DFT results

At the DFT-r2SCAN level, Sb replacing Si at the coincidence-lattice interface between Si-terminated CoSi2(111) and Ta-terminated TaN(0001) in the WC structure (A = 0.86 nm² per solute, coincidence lattice of 7:12 surface meshes, azimuthal rotation 10.9°, TaN strained by -2.2% and -2.2%) (remark: not checked against measurements; an idealized interface, with no sites tried inside the TaN; the conductor would break within itself first) shows a bulk-to-free-surface segregation energy of a substitutional solute, bulk CoSi2 to CoSi2 fracture surface (negative ⇒ segregation favoured) of -2.36 eV.